* bare non-crystalline InGaZnO$_4$, N atom (bonded to 2 H and C, and to Zn of the surface; donating an H bond to O) of intact adsorbed aniline, coverage 0.86 per nm²: PBEsol ΔSCF on r²SCAN+rVV10 geometries (remark: its lab check passed, but had no case like this; one small patch, and a learned potential made the glass) N 1s binding energy (referenced to the vacuum level of the adsorbate-free surface, calibrated to one measured line) 406.35 eV